Simulation summary

formula	space group	case	theory	E<sub>surf</sub> [J m-2]
(100)-oriented MnBiS<sub>2</sub>Cl surface	Pnma	half a plane of S termination above Bi	r2SCAN meta-GGA	0.3
(111)-oriented Pd<sub>3</sub>V surface	Pm-3m	Pd3V termination above Pd3V	r2SCAN meta-GGA	1.6
(001)-oriented Sc<sub>2</sub>Cu<sub>2</sub>Sr<sub>3</sub>O<sub>5</sub>S<sub>2</sub> surface	I4/mmm	half a plane of Cu termination above S	r2SCAN meta-GGA	0.8
(01-1)-oriented GeV<sub>2</sub>O<sub>6</sub> surface	P-1	half a plane of O termination above VO	r2SCAN meta-GGA	0.5
Ba3TaAs3O	Pnma	(010) surface, ending in Ba over As	r²SCAN+rVV10	0.7
Rh5Al6	Immm	(100) surface, ending in Rh5Al6 over Rh5Al6	r2SCAN meta-GGA	1.9
(101)-oriented Ti<sub>4</sub>Sr<sub>3</sub>BaO<sub>12</sub> surface	P4/mmm	half a plane of BaO termination above TiO<sub>2</sub>	r2SCAN meta-GGA	1.2
Ca5(AsO4)3F	P-1	(101) surface, ending in half a plane of O over Ca, half a plane of O and O	r2SCAN meta-GGA	0.8
PrCd	Pm-3m	(111) surface, ending in half a plane of Cd over Pr	r2SCAN meta-GGA	1.0
(010)-oriented GaO surface	Imm2	Ga termination above 2 O	r2SCAN meta-GGA	1.3
(100)-oriented PdTl<sub>2</sub>Se<sub>2</sub> surface	Pbam	Se termination above Tl	r²SCAN+rVV10	0.4
(010)-oriented Os<sub>2</sub>CeB<sub>2</sub> surface	Fddd	B termination above CeOs<sub>2</sub>	r2SCAN meta-GGA	2.2
(110)-oriented EuGe<sub>2</sub> surface	Cmmm	half a plane of Eu termination above Ge	r2SCAN meta-GGA	0.7
(100)-oriented Ga<sub>5</sub>Y<sub>3</sub> surface	Pnma	Ga termination above Ga and 2 Y	r2SCAN meta-GGA	1.2
(001)-oriented La<sub>2</sub>(HPO<sub>3</sub>)<sub>3</sub>·H<sub>2</sub>O surface	C2/c	H termination above O	r2SCAN meta-GGA	0.3
CoIr4	I4/m	(101) surface, ending in half a plane of Co over Ir	r2SCAN meta-GGA	2.9